1. nickel monosilicide (NiSi) [Pnma, No. 62], I bound to the Si vacancy: r²SCAN+rVV10 on rescaled r²SCAN geometries (remark: not checked against measurements; the lowest interstitial has a host atom off its site, which may take a high barrier to reach; the small cell strains the interstitial, raising its energy) log₁₀ cv for 50% I trapping at 100 °C (cv in vacancies per host atom) -61.3, log₁₀ cv for 50% I trapping at 400 °C (cv in vacancies per host atom) -33.9, log₁₀ cv for 50% I trapping at 800 °C (cv in vacancies per host atom) -21.2
2. TaN [P-62m], I trapped at a vacancy of N: r2SCAN (remark: not checked against measurements; the small cell strains the interstitial, raising its energy; the small cell strains the trapped impurity, raising its energy) log₁₀ cv for 50% I trapping at 100 °C (cv in vacancies per host atom) -47.9, log₁₀ cv for 50% I trapping at 400 °C (cv in vacancies per host atom) -26.4, log₁₀ cv for 50% I trapping at 800 °C (cv in vacancies per host atom) -16.4
3. trinickel aluminide (Ni3Al) [Pm-3m, No. 221], I bound to the Al vacancy: RPBE on rescaled r²SCAN geometries (remark: not checked against measurements; run without spin, though r2SCAN would give the crystal moments; the lowest interstitial has a host atom off its site, which may take a high barrier to reach; in the undisturbed crystal it would dissolve less, bind to vacancies much more strongly and perhaps move faster; the small cell strains the interstitial, raising its energy) log₁₀ cv for 50% I trapping at 100 °C (cv in vacancies per host atom) -76.7, log₁₀ cv for 50% I trapping at 400 °C (cv in vacancies per host atom) -41.9, log₁₀ cv for 50% I trapping at 800 °C (cv in vacancies per host atom) -25.8